decomposition of adsorbed CCF to adsorbed CF and adsorbed atomic carbon on the Ir(111) surface
functional: r²SCAN+rVV10//rev-vdW-DF2
remark: the same calculation in rev-vdW-DF2 missed its lab check; the saddle has no imaginary mode on a rigid slab; DFT didn't follow the whole path
activation barrier from the adsorbed reactant: 0.48 eV